monoclinic Ag2CdSiSe3S (space group #8) | r2SCAN+rVV10 | minimum swap energy ΔE_swap over pairs of unlike atoms: 0.16 eV